First-principles data

Task: estimate the PET-OMat-S (machine-learned potential) result for BFeY (P4/nmm).
Answer: cell volume per atom 16.0 Å^3/atom

Q: What does rSCAN give for PdTe5 (C2/m) (under biaxial strain of -1% in the (001) plane)?
A: The calculated electronic band gap is 0.00 eV.

Q: What does CHGNet 0.3.0 (machine-learned potential) give for Pt4MgGa5 (Cm) (-1% uniaxial strain along [001])?
A: The strain energy per atom is 0.110 meV/atom and the longitudinal stress in uniaxial tension (+) or compression (−) is -0.204 GPa.

Task: estimate the HSE06+D3 result for C3H4I2O2 (P2_1/c) (at 0.5 gigapascals).
Answer: calculated minimum direct energy gap 3.876 eV

Task: estimate the PET-OMat-S (machine-learned potential) result for FeMoP2Sr (I-4m2).
Answer: VRH shear modulus G 27.34 GPa, E_VRH 72.91 GPa, single-crystal elastic constant C11 100.4 GPa, single-crystal elastic constant C12 69.62 GPa, single-crystal elastic constant C13 58.27 GPa and single-crystal elastic constant C33 88.16 GPa

Q: What does GFN1-xTB (tight binding) give for As2Ga3P (C2/m) (ordered C2/m structure with 56% unlike-atom pairs) (remark: doubtful)?
A: The cell volume per atom is 19.2 Å^3/atom.

Task: estimate the DFT-PBEsol result for cubic titanium disulfide (Fd-3m) (-1.6% uniaxial deformation along [001]).
Answer: strain energy per atom 1.040 meV/atom and longitudinal stress in uniaxial tension (+) or compression (−) -0.934 GPa

Q: What does PBEsol+SOC give for F6NiOs (R-3)?
A: The magnetization M is 0.45 μB/atom.